First-principles data

HfTiSi4C6 in No. 8 | DFT-PBEsol | energy of formation -0.09 eV per atom
HgTa2O6 in No. 136 | DFT-PBEsol | energy of formation -2.32 eV per atom
potassium cyanamide in No. 139 | hybrid DFT (HSE06) | energy of formation -0.47 eV per atom
LaNiSn in No. 189 | DFT (r2SCAN) | energy of formation -0.65 eV per atom